orthorhombic MoGeSi [#31] was studied in PW91, where its D(E) averaged from about 0.4 eV below to about 0.4 eV above EF equals 0.119 states/eV per atom.